{"compound": "α-alumina", "space_group": "R-3c", "system": "Ru-on-Al substitution, q = -1", "method": "HSE06", "Ru–O distance to the 6 nearest O neighbors [angstrom]": 2.06, "spring constant along the Ru–O axis for each of the 6 nearest O atoms [eV/Å²]": 12.1}